First-principles data

According to HSE06, a phosphorus-on-boron substitution (P_B) in cubic BAs (F-43m, No. 216) (electrically neutral) (remark: rough, as its electronic state depends on the k-points) has a distance from P to As (the 4 nearest As) of 2.34 Å.